1. Pb3Mn4Sc4Si (I4mm): r²SCAN total magnetic moment per atom 1.3 μ_B/atom
2. Ga2Rb2As2O (C2/m): optB88-vdW E_form -1.0 eV per atom
3. WIrRh (P21/m), (010) surface, 10.8 Å film: r²SCAN work function Φ 5.1 eV
4. Al5Ga2As7 (R3m), neutral vacancy on the Al sublattice (V(Al)) (site 4 of 5), 42-atom supercell, referenced to the pure elements: AM05 (remark: doubtful: it includes the strain energy of another functional's geometry) formation energy E_f 3.9 eV
5. Ti2HfSiO8 (Imm2), neutral antisite Si on the Ti sublattice (Si(Ti)) (site 1 of 2), cell size N_atoms = 48: r²SCAN (remark: doubtful: the cell's symmetry or starting geometry may have kept it from a lower structure) average outward displacement of the defect's nearest neighbors -0.129 angstrom, largest displacement of a host atom 0.152 angstrom
6. Zn2AgF5 (Cmcm): LDA E_form -2.1 eV per atom
7. HfTi2VSe8 (P2/m), sheet, 2 layers: HISS total magnetic moment per atom 0.1 μ_B/atom
8. ZnCd2Se3 (Imm2), Cu-on-Cd substitution (Cu(Cd)), 1/10 substitution: PET-MAD-S 1.6 (machine-learned potential) substitutional energy 1.4 eV
9. Mg2Hf2Pt4Sb3As (C2): mBEEF (remark: doubtful: it includes the strain energy of another functional's geometry) enthalpy of mixing ΔH_mix from the I-42d end members MgHfPt2Sb2 and MgHfPt2As2 12.29 meV per atom
10. HgTeCl (P-1), free-standing 2D crystal, 3-layer stack: LDA ionisation energy 5.6 eV
11. orthorhombic lead(II) chloride (110) surface, thickness t = 5.4 Å: HSE06 CBM depth below vacuum 2.8 eV
12. CoFeLaB2 (I-4m2): PBEsol (remark: doubtful: it relaxed to a cell whose proportions differ from the given one's by over 8%) DOS near EF (about ±0.4 eV) 0.626 states/eV per atom, Hill-averaged shear modulus GH 77.82 GPa, polycrystalline Young's modulus (Hill) 197.5 GPa, polycrystalline Poisson's ratio ν (Hill average) 0.269, polycrystalline longitudinal sound velocity 5.923 km s⁻¹, S-wave velocity of the polycrystalline material 3.331 km s⁻¹
13. Ca3Sb2S4Te2 (C2/m), neutral H at an interstitial site (H(i)), cell size N_atoms = 33: vdW-DF-cx theoretical largest spacing between adjacent energy levels near the Fermi level 0.636 eV, theoretical occupied-unoccupied gap 0.000 eV
14. Mo3TiSe2Te6 (P3m1), neutral vacancy on the Se sublattice (V(Se)) (next to 3 Ti), 36-atom supercell, referenced to the pure elements: rev-vdW-DF2 (remark: doubtful: a reported test of magnetic order or of stability may not show what is said of it) formation energy E_f 1.2 eV
15. HfSeTe (Pm): r²SCAN+rVV10+SOC (remark: doubtful: it includes the strain energy of another functional's geometry) E_form -1.2 eV per atom
16. Sc8C4N (R-3m), P-on-N substitution (P(N)), 1/4 substitution: PBEsol (remark: doubtful: the average over energy may be far from the value at the Fermi level itself, and can even change the other way) DOS near EF (about ±0.4 eV) 0.594 states/eV per atom
17. CuSrSeF (P4/nmm), S-on-Se substitution (S(Se)), 1/8 substitution: r²SCAN unit-cell parameter a 4.039 angstrom, unit-cell parameter c 8.815 angstrom, average bond length at the dopant site (4 nearest neighbors) 2.382 angstrom, per-atom volume change ΔV/V0 -0.874 %
18. Sb2Se2Te (R-3m), Ta-on-Sb substitution (Ta(Sb)), 1/14 substitution: AM05 (remark: doubtful: it includes the strain energy of another functional's geometry) substitutional energy 0.1 eV
19. Al2Ga3B3P8 (P222), neutral vacancy on the P sublattice (V(P)) (next to 1 B), cell size N_atoms = 32: r²SCAN+D3(BJ) net spin magnetization integrated over the cell 0.965 μB, largest atomic spin magnetic moment 0.152 μB
20. AuTa14S2 (R-3), N-on-S substitution (N(S)), 1/4 substitution: r²SCAN DOS near EF (about ±0.4 eV) 0.653 states/eV per atom
21. InYSe3 (R3m), free-standing 2D crystal, 1-layer-thick film: PET-MAD-S 1.6+D3(BJ) (machine-learned potential) E_form -1.3 eV per atom
22. VSe2 (vanadium diselenide) (P-6m2), free-standing 2D crystal, 1-layer-thick film: r²SCAN+SOC total magnetic moment per atom 0.3 μ_B/atom
23. Zn2CdRb2O4 (C2/m), neutral native O interstitial (O(i)), cell size N_atoms = 36: HSE06 theoretical largest spacing between adjacent energy levels near the Fermi level 2.733 eV, theoretical occupied-unoccupied gap 2.733 eV
24. ZnAu2Y3 (P4/mmm): r²SCAN+SOC cell volume per atom 23 Å^3/atom